{"formula": "reaction N2H4* → 2 NH2* on Ru(10-15) precovered with 0.6 cymene per nm²", "case": "1.69 nm² cell, cymene: p-cymene", "xc": "harmonic transition-state theory on optB88-vdW//rev-vdW-DF2", "remark": "the same calculation in rev-vdW-DF2 missed its lab check on clean surfaces' barriers; the search may have missed a lower arrangement of the layer", "log10 of the forward rate constant in s⁻¹ at 200 °C": 9.8, "log10 of the forward rate constant in s⁻¹ at 300 °C": 10.4, "log10 of the forward rate constant in s⁻¹ at 400 °C": 10.9, "log10 of the reverse rate constant in s⁻¹ at 300 °C, per site at unit coverages": -12.5}
{"formula": "planar-constrained layered-hexagonal Al0.75Sc0.25N with charge-balancing vacancies at 2.08% of cation sites and 2.08% of N sites", "case": "0 GPa, Al35Sc12N47 quasirandom supercell, single configuration", "xc": "r2SCAN+rVV10", "effective coordination number of aluminum": 4.4, "mean bond distance of Al to its bonded neighbours [Å]": 1.952, "effective coordination number of scandium": 4.7, "mean bond distance of Sc to its bonded neighbours [Å]": 2.108, "effective coordination number of nitrogen": 4.4, "mean bond distance of N to its bonded neighbours [Å]": 1.982}
{"formula": "GeO2 in non-crystalline form", "case": "one Ar atom, lowest-energy site in one cell, centered 3.38 Å from the nearest atom of the pristine glass, shortest contact Ar–O 3.39 Å", "xc": "r2SCAN on r2SCAN+rVV10 geometries", "remark": "not checked against measurements; a learned potential made the glass", "incorporation energy relative to the isolated gas species (negative if bound) [eV]": -0.08}
{"formula": "hafnium oxide", "sg": "Pca21", "case": "polar orthorhombic, shortest axis b and longest a, shear system (001)[100], other five stress components relaxed", "xc": "r²SCAN", "interatomic distance of the most elongated Hf-O neighbor pair at 0% applied shear strain [Å]": 2.235, "interatomic distance of the most elongated Hf-O neighbor pair at 1.4% applied shear strain [Å]": 2.253, "interatomic distance of the most elongated Hf-O neighbor pair at 3.5% applied shear strain [Å]": 2.290, "interatomic distance of the most elongated Hf-O neighbor pair at 5.2% applied shear strain [Å]": 2.331, "interatomic distance of the most elongated Hf-O neighbor pair at 6.1% applied shear strain [Å]": 2.361, "interatomic distance of the most elongated Hf-O neighbor pair at 7% applied shear strain [Å]": 2.399}
{"formula": "gaseous SiMe(OEt)3", "case": "name: triethoxy(methyl)silane", "xc": "G0W0@ωB97X-D3(BJ)//ωB97X-D3(BJ)", "EB of occupied level 13 (numbered from the HOMO, degenerate levels grouped) [eV]": 16.2, "EB of occupied level 14 (numbered from the HOMO, degenerate levels grouped) [eV]": 16.7, "EB of occupied level 15 (numbered from the HOMO, degenerate levels grouped) [eV]": 17.7}
{"formula": "CH3N(CH2)CH3* on Al-terminated D0₂₃ (tI16) ZrAl3(110)", "xc": "rev-vdW-DF2", "d(C_ads–Al_surf), shortest [Å]": 2.05, "d(N_ads–Al_surf), shortest [Å]": 2.06, "longest C–N bond in the adsorbed species [Å]": 1.51}
{"formula": "amorphous ternary oxide containing indium and zinc in a mole ratio of 1 to 1", "case": "In atom (bonded to 5 O; 2.91 Å from the defect) at an O vacancy (charge 0; the missing O was bonded to 1 In and 3 Zn; nearest metals In at 1.9 Å, Zn at 2.0 Å, Zn at 2.3 Å, Zn at 2.4 Å and In at 2.9 Å)", "xc": "HSE06 on r2SCAN geometries", "remark": "such values missed their lab check, which had only other elements; a learned potential made the glass; it may ionize in a larger cell", "¹¹⁵In C_Q [MHz]": 310}
{"formula": "rutile tin dioxide", "case": "C-on-O substitution, charge +3, spin 1/2, about C1 symmetry, nucleus: Sn with 5 O at 2.00 to 2.04 Å, 2.81 Å from the atom with the most spin", "xc": "HSE06", "remark": "this charge is never the stable one; a lower, rearranged state exists", "Voronoi atomic spin population ρ [electrons]": 0.045, "site-projected net spin of s character (PAW sphere) [electrons]": 0.008, "p-projected spin magnetization within the atom's PAW sphere [electrons]": 0.013, "integrated d spin density inside the atomic PAW sphere [electrons]": 0.012, "f-orbital spin population in the atom's PAW sphere [electrons]": 0.002}